Calculations on ordered Cd0.75Hg0.25Se (Pm) (biaxially strained by -3.6% in the (100) plane, cell otherwise fixed) with DFT-r2SCAN (remark: doubtful) yield an energy relative to the unstrained cell of 30.69 meV/atom.
With N12, we obtain for Ta11Mn (Cmmm) a calculated band gap of 0.0 eV.
Calculations on GeSi2 (P-3m1) with DFT-PBEsol yield a volume of 21 Å³ per atom.
Calculations on LuTi3C3 (Cc) with SevenNet-l3i5 (machine-learned potential) yield a shear modulus (Hill average) of 74.63 GPa, a Young's modulus (Hill average) of 194.6 GPa, a Poisson's ratio (Hill average) of 0.304, a longitudinal speed of sound in a polycrystal of 6.314 km/s, a transverse speed of sound in a polycrystal of 3.350 km/s and an elastic Debye temperature of 478.4 K.
Calculations on Sr2AlTaO6 (P4/mmm) (P4/mmm configuration, 33% heteroatomic pairs) with DFT-HSE06 yield a density of 6.612 g/cm³ and a mean distance to the nearest neighbour of 2.083 Å.
With DFT-HSE06, we obtain for RbPbP (P63mc) (on the lattice of RbPbAs) an electron effective mass of 0.36 electron masses.
Calculations on BaSrCa4P2Bi2 (I4mm) with DFT-HSE06 yield a calculated band gap of 1.6 eV.
Calculations on Mn4Co3Fe (P4/mmm) with DFT-r2SCAN (remark: doubtful) yield a magnetic moment of 1.9 μB per atom.